Task: estimate the OFR2 result for cubic FeZn₆ [Fm-3m].
Answer: N(E) within ~0.4 eV of EF 0.294 states/eV per atom, spin polarization near EF 22.16 % and maximum local spin moment 1.533 Bohr magnetons

Task: estimate the PBEsol result for a thin (11-20)-oriented layer of ditungsten carbide (W₂C) (about 10 Å thick, with Nb for the outermost W).
Answer: average distance from each atom to its closest neighbor 2.092 Å, vertical height h between the lowest and highest atoms 9.281 Å and nearest-neighbour distance from a substitution site to the rest of the slab 2.102 Å

Task: estimate the SevenNet-0 (machine-learned potential) result for a sheet of AgC2S2O6F6 [P-1] (1 layer) (remark: doubtful: it includes the strain energy of another functional's geometry).
Answer: enthalpy of formation -1.2 eV atom⁻¹

Q: What does r2SCAN give for tetragonal RhPd₄Ni₄ [I4/mmm]?
A: The N(E) within ~0.2 eV of EF is 0.993 states/eV per atom, the spin polarization near EF is -74.60 % and the maximum local spin moment is 1.109 Bohr magnetons.

Task: estimate the SCAN+rVV10 result for trigonal BaSrNiF₆ [P3m1] (remark: doubtful: the cell and its end members may not have kept one structure).
Answer: mixing enthalpy with respect to P-3m1 Ba₂NiF₆ and P-3m1 Sr₂NiF₆ 14.65 meV per atom

Task: estimate the HSE06 result for trigonal BiB₂O₄F [P3₂].
Answer: enthalpy of formation -2.3 eV atom⁻¹

Task: estimate the PBEsol result for Sb substituting for Bi in Sr2Bi2O5 [P21/c] (1 in 8).
Answer: ΔE_sub -0.6 eV

Task: estimate the r2SCAN+SOC result for the (11-20) surface of Hf4InC2Sb [P-6m2] (8.3 Å film) (remark: doubtful).
Answer: N(E) within ~0.2 eV of EF 0.477 states/eV per atom